Computed values

formula; symmetry; method; D(E) averaged from about 0.4 eV below to about 0.4 eV above E_F [states/eV per atom]; spin polarization ratio near the Fermi energy [%]; maximum spin magnetic moment on a single atom [Bohr magnetons]
calcium manganese germanide CaMn₄Ge₆; No. 121; r²SCAN; 0.515; -31.58; 2.344